Q: What does r2SCAN+rVV10 give for tetragonal GaNaGe [#129]?
A: The ρ is 4.34 g/cm^3, the E_hull (compound itself excluded from the hull) is 38 meV/atom, the cohesive energy is 2.93 eV atom⁻¹ and the total DOS at the Fermi energy is 0.16 per eV per atom.